{"compound": "reaction [CH3][N]1[SiH]2[N]([CH3])[C]12[CH3]* → [CH3][N]1[Si]2[N]([CH3])[C]12[CH3]* + H* on Ni/Si-terminated NiSi(010) (axes b < a < c)", "method": "harmonic transition-state theory on r2SCAN+rVV10//rev-vdW-DF2", "remark": "the same calculation in rev-vdW-DF2 missed its lab check on barriers; it probably has a faster way to split", "log10 of the backward rate constant in site⁻¹ s⁻¹ at 300 °C and unit coverages": 7.8, "log10 γ at 300 °C, γ = reaction probability per gas-surface collision": 0.0}
{"compound": "the reaction CH3CCHNCH3* → CH3NCHCCH2* + H* on Al/Cu-terminated θ-CuAl2(101)", "method": "harmonic transition-state theory on rev-vdW-DF2", "remark": "this method missed its lab check on barriers", "log10 of the backward rate constant in site⁻¹ s⁻¹ at 300 °C and unit coverages": 3.0}
{"compound": "the reaction Ir(C2H4)2(Cp)* → Ir(C2H4)2* + (Cp)* on Ir(100)", "method": "harmonic transition-state theory on r2SCAN+rVV10//rev-vdW-DF2", "remark": "the same calculation in rev-vdW-DF2 missed its lab check on barriers; a bond is so stretched that an adsorbate may be little more than its pieces; DFT didn't follow the whole path", "log10 of the backward rate constant in site⁻¹ s⁻¹ at 300 °C and unit coverages": -28.1}
{"compound": "ligand-dissociation step Rh(CF3C(O)CC(CF3)O)* ⟶ Rh* + CF3C(O)CC(CF3)O* at the Rh(100) surface", "method": "harmonic transition-state theory on r2SCAN+rVV10//rev-vdW-DF2", "remark": "the same calculation in rev-vdW-DF2 missed its lab check on barriers", "log10 of the backward rate constant in site⁻¹ s⁻¹ at 300 °C and unit coverages": 4.4}
{"compound": "dissociation of adsorbed Si2H6 into 2 adsorbed SiH3 on Mo(321) with 3.6 preadsorbed N(CH3)2 per nm²", "system": "in-plane cell area 1.11 nm²", "method": "harmonic transition-state theory on rev-vdW-DF2", "remark": "this method missed its lab check on clean surfaces' barriers; an adsorbed state may be short-lived; the layer rearranges into a higher form than its reference, and a lower one may exist; getting through the layer probably has a higher barrier; only an estimate, as no saddle converged", "log10 of the backward rate constant in site⁻¹ s⁻¹ at 300 °C and unit coverages": -13.9}
{"compound": "elementary step O3* ⟶ O2* + O* on a Ru(10-15) surface precovered with 4-isopropyltoluene at 0.6 nm⁻²", "system": "1.69 nm² cell, cymene: p-cymene", "method": "harmonic transition-state theory on RPBE//rev-vdW-DF2", "remark": "an adsorbed state may be short-lived; it may split as it lands; the search may have missed a lower arrangement of the layer; no saddle, as the path falls straight to the products; may be too fast, as any rise to the separated fragments isn't counted; a reactant or product has no intact minimum", "log10 of the backward rate constant in site⁻¹ s⁻¹ at 300 °C and unit coverages": -20.9}